| formula | space group | case | theory | remark | result |
|---|---|---|---|---|---|
| the gas-phase dissociative ionization e⁻ + C3H6 → CH3CCH2⁺ + H + 2 e⁻ | - | parent molecule: propene | r2SCAN-D4//ωB97X-D3(BJ) | - | E_th (thermochemical, 0 K) 11.84 eV |
| gas-phase conversion of Rh(CH2CHCH2)3 to Rh(CH2CHCH2)2(SiCl3) via silylation by SiHCl3 with release of CH3CHCH2 | - | - | PBE0-D3(BJ)//ωB97X-D3(BJ) | not checked against measurements | H(TS) − H(separated reactants) at 298 K on the singlet (S = 0) surface 15.6 kJ/mol |
| the gas-phase dissociative ionization e⁻ + ScBr2(NH2) → ScBr(NH2)⁺ + Br + 2 e⁻ | - | - | PBE0-D3(BJ)//ωB97X-D3(BJ) | not checked against measurements | E_th (thermochemical, 0 K) 11.01 eV |
| InGaZnO4 | P2/m, monoclinic | Ti-on-Ga substitution (Ti(Ga)), cation-ordered cell, minimum-energy defect configuration for every charge state | HSE | not checked against measurements | relaxation volume for q = +1, E_F at the VBM 4.2 Å³; trace of the relaxation volume tensor for q = +1, E_F at the CBM 7.9 Å³; gradient of formation energy against tensile biaxial strain, (001) plane, charge +1, p-type limit (E_F at VBM) 76 meV/%; dE_f/dε (uniaxial stress ∥ [100], tensile ε > 0, q = +1, E_F = E_VBM) 20 meV/% |